Computed values

* orthorhombic barium strontium tin oxide Ba3SrSn2O8 (Amm2): PBEsol+D3 (remark: doubtful: it includes the strain energy of another functional's geometry) enthalpy of mixing ΔH_mix from the I4/mmm end members Ba2SnO4 and Sr2SnO4 7.394 meV/atom